First-principles data

Ac4NiRhBr2 (space group P2/m) | r2SCAN+rVV10 | shortest Ac–Ni distance: 2.94 Å | shortest Ac–Rh distance: 2.95 Å | shortest Ac–Br distance: 3.50 Å
trigonal VSnNaCl6 (space group P-31c) | r2SCAN+U+rVV10 | volume per atom: 24.9 Å3/atom
orthorhombic Pd4Ge (space group Cmmm) | r²SCAN | volume per atom: 15.8 Å3/atom
TlBa2InO5 (space group Ima2) | r²SCAN | formation energy per atom: -2.06 eV per atom
NaBaFe2F9 (space group P21/c) | r2SCAN+U | density of states effective mass for electrons: 38 m0 | effective density of states for electrons at T = 300 K: 5.9e+21 per cm³ | gap to the next-higher conduction band in the same spin channel: 0.01 eV | effective mass of holes: 15 m0 | hole density-of-states effective mass: 9.2 m0 | valence-band effective DOS at 300 K: 7.1e+20 per cm³
Ni14PtCu (space group Amm2) | r²SCAN | minimum Ni–Ni interatomic distance: 2.44 Å | shortest Pt–Cu distance: 2.49 Å
La2CoRuGe2 (space group P-4m2) | r²SCAN | average Co spin magnetic moment within the atomic sphere: 0.28 Bohr magnetons
hexagonal LiEu4C3N6I3 (space group P63/mmc) | r²SCAN | formation energy per atom: -1.18 eV per atom
YCuZn6 (space group R-3m) | r²SCAN | Y 4d partial density of states at the Fermi level per eV per Y atom: 0.89 | Cu 3d partial density of states at the Fermi level per eV per Cu atom: 0.056 | Zn 3d partial density of states at the Fermi level per eV per Zn atom: 0.006
Rb3FeS3 (space group P21/c) | r2SCAN+rVV10 | bulk modulus: 21 GPa
tetragonal Al4GaPt (space group I41/amd) | r²SCAN | bulk modulus: 108 GPa
rhombohedral Cu2MgLa (space group R-3m) | r²SCAN | occupation n_5d per La atom: 2.7 | occupied La 5d band center relative to the Fermi level: -1.90 eV | occupation n_4f per La atom: 0.2 | occupied La 4f band center relative to the Fermi level: -1.77 eV | occupation n_3d per Cu atom: 9.7 | occupied Cu 3d band center relative to the Fermi level: -3.15 eV
HfNbNiP (space group P21/m) | r²SCAN | D(E_F) with spin-orbit interaction: 0.67 per eV per atom | cohesive energy with SOC: 6.00 eV per atom
tetragonal SnAg7Sr2 (space group P-4m2) | r²SCAN | bulk modulus: 57 GPa
orthorhombic Ga3Zn5La2 (space group Ibam) | r²SCAN | average interband ε₂ between 800 and 2500 nm: 27
orthorhombic PdMgYb (space group Pnma) | r²SCAN (remark: metallic, and in good metals electrons carry most of the heat) | B/G: 2.42 | P-wave velocity V_P: 3.56 km/s | shear wave velocity: 1.84 km/s | v_m: 2.06 km/s | Θ_D: 220 K | amorphous limit of the lattice thermal conductivity: 0.52 W m-1 K-1
triclinic Ti3O5F (space group P-1) | r2SCAN+U | average Ti Bader charge: 2.31 e | average O Bader charge: -1.23 e | average F Bader charge: -0.79 e
orthorhombic AlMg5Sc2 (space group Amm2) | r²SCAN | shortest Sc–Al distance: 3.00 Å | minimum Mg–Mg interatomic distance: 3.06 Å | shortest Sc–Mg distance: 3.06 Å
Hf4Cr2In5 (space group P2/m) | r²SCAN | ⟨μ_spin(Cr)⟩ including induced moments: 2.47 Bohr magnetons
monoclinic C10H6Cl4O2P2 (space group P21) | r2SCAN+rVV10 | effective mass of holes in the [101] direction: 2.5 m0 | hole effective mass along the b axis: 20 m0 | hole effective mass along a direction 3° from [10−1]: 35 m0
Ag7PdF12 (space group R-3) | HSE06 | computed E_gap: 0.00 eV
Ba2AgSb (space group Fm-3m) | r2SCAN+rVV10 | density of states effective mass for electrons: 0.99 m0 | effective density of states for electrons at T = 300 K: 2.5e+19 per cm³ | energy difference between the first and second conduction bands: 0.47 eV | effective mass of holes: 0.24 m0 | hole density-of-states effective mass: 1.1 m0 | valence-band effective DOS at 300 K: 3e+19 per cm³
monoclinic Mn4O7F (space group P21) | r2SCAN+U | average Mn Bader charge: 2.01 e | average O Bader charge: -1.04 e | average F Bader charge: -0.73 e
tetragonal Ga7PtSr2 (space group P-4m2) | r²SCAN | crystal density: 6.97 g/cm^3